r2SCAN+U run on monoclinic Eu2CuCoO6 in #12 finished: magnetization M = 1.4 μB per atom
r²SCAN run on hexagonal LuZnSn in #194 finished: magnetization M = 0.0 μB per atom